{"compound": "Ru2CuAl", "space_group": "Fm-3m", "method": "GAM", "lowest optical-branch frequency at the BZ center (negative for an imaginary mode) [cm⁻¹]": 171.3}